Calculated properties

With DD-RSH-CAM, we obtain for a K atom occupying a Ga lattice site in ZnInGaO₄ (indium gallium zinc oxide) (R3m, rhombohedral) a displacement of K from the lattice site in charge state 0 of 0.03 Å.